DFT results

Q: What does r2SCAN give for sodium germanate (#36)?
A: The hole effective mass along a is 3.3 mₑ, the effective mass of holes in the c direction is 4.0 mₑ and the hole effective mass along the b axis is 6.7 mₑ.

Q: What does r²SCAN+U give for potassium molybdenum oxide (K₃MoO₄) (#31)?
A: The hole effective mass along a is 8.3 mₑ, the hole effective mass along the b axis is 13 mₑ and the effective mass of holes in the c direction is 39 mₑ.

Task: estimate the r²SCAN+U result for MgMn6Nb4O18 (P3).
Answer: m_h* (ab plane) 6.6 mₑ

Q: What does r2SCAN give for sodium lithium ruthenium chloride (NaLiRuCl₆) (#163)?
A: The m_h* (ab plane) is 12 mₑ and the effective mass of holes in the c direction is 11 mₑ.

Task: estimate the r²SCAN+U result for tin tungsten fluoride (SnWF₆) (#15).
Answer: m_h* along [101] 1.9 mₑ and hole effective mass along the b axis 4.7 mₑ

Task: estimate the r2SCAN result for InTa(PO₄)₂ (#12).
Answer: hole effective mass along a 2.4 mₑ, hole effective mass along the b axis 7.4 mₑ and m_h* (⊥ ab plane) 14 mₑ

Q: What does r²SCAN+rVV10 give for potassium barium arsenide (KBaAs) (#194)?
A: The m_h* (ab plane) is 0.56 mₑ and the effective mass of holes in the c direction is 0.13 mₑ.

Q: What does r2SCAN give for K₂AlH₄F (#123)?
A: The m_h* (ab plane) is 0.90 mₑ and the effective mass of holes in the c direction is 1.6 mₑ.

Q: What does r²SCAN+rVV10 give for Cs2IrBr2F4 (I4/mmm)?
A: The m_h* (ab plane) is 4.0 mₑ and the effective mass of holes in the c direction is 1.7 mₑ.

Q: What does r²SCAN+rVV10 give for K₂B₂S₅ (#62)?
A: The effective mass of holes in the c direction is 1.5 mₑ, the hole effective mass along a is 2.0 mₑ and the hole effective mass along the b axis is 29 mₑ.

Q: What does r²SCAN+U+rVV10 give for C₂H₆CoO₆ (#14)?
A: The hole effective mass along the b axis is 24 mₑ and the hole effective mass along a is 26 mₑ.

Task: estimate the r2SCAN result for lanthanum copper oxysulfide (#129).
Answer: m_h* (ab plane) 0.84 mₑ and effective mass of holes in the c direction 4.7 mₑ

Q: What does r2SCAN give for CaAg(SO₄)₂ (#2)?
A: The hole effective mass at 7 degrees from the direction perpendicular to the ab plane is 9.1 mₑ, the effective mass of holes at 7° to the a-axis is 12 mₑ and the hole effective mass at 10° from the normal to the ac plane is 36 mₑ.

Q: What does r²SCAN+rVV10 give for rubidium lead thorium selenide (Rb₂PbThSe₄) (#10)?
A: The effective mass of holes at 9° to the a-axis is 0.40 mₑ, the hole effective mass along the b axis is 1.1 mₑ and the hole effective mass at 9 degrees from the direction perpendicular to the ab plane is 2.4 mₑ.

Task: estimate the r²SCAN+rVV10 result for C₆H₄Cl₄GaNSTe (#2).
Answer: m_h* at 7° from [011] 1.2 mₑ and m_h* (7° from a*) 1.4 mₑ

Task: estimate the r2SCAN result for barium zinc hafnium sulfide (Ba₆Zn₆HfS₁₄) (#140).
Answer: m_h* (ab plane) 3.9 mₑ and effective mass of holes in the c direction 1.7 mₑ

Task: estimate the r²SCAN+U result for strontium vanadium fluoride (SrVF₆) (#2).
Answer: hole effective mass at 16 degrees from the direction perpendicular to the ab plane 18 mₑ

Q: What does r²SCAN+rVV10 give for Ge₃As₂P (#12)?
A: The effective mass of holes at 5° to the a-axis is 0.20 mₑ, the hole effective mass along the b axis is 0.46 mₑ and the hole effective mass at 5 degrees from the direction perpendicular to the ab plane is 4.8 mₑ.

Q: What does r²SCAN+rVV10 give for AuPClF₃ (#62)?
A: The hole effective mass along the b axis is 0.52 mₑ and the effective mass of holes in the c direction is 1.8 mₑ.

Q: What does r²SCAN+U give for LiFeGe₂O₆ (#15)?
A: The effective mass of holes at 15° to the a-axis is 2.0 mₑ, the hole effective mass along the b axis is 2.9 mₑ and the hole effective mass at 15 degrees from the direction perpendicular to the ab plane is 14 mₑ.

Q: What does r2SCAN give for Ca2ScNbO6 (C2/m)?
A: The effective mass of holes in the c direction is 1.5 mₑ, the hole effective mass along the b axis is 1.7 mₑ and the m_h* normal to the bc plane is 17 mₑ.

Task: estimate the r²SCAN+rVV10 result for C₁₆H₁₆ClN₃O₄ (#2).
Answer: m_h* at 23° from [101̄] 18 mₑ and m_h* at 12° from [11̄0] 47 mₑ

Task: estimate the r²SCAN+rVV10 result for potassium thallium chloride (K₄TlCl₅) (#87).
Answer: m_h* (ab plane) 33 mₑ and effective mass of holes in the c direction 0.34 mₑ

Q: What does r2SCAN give for BaPu(AsO₄)₂ (#12)?
A: The m_h* (7° from a*) is 3.9 mₑ, the hole effective mass at 7° from the c axis is 10 mₑ and the hole effective mass along the b axis is 13 mₑ.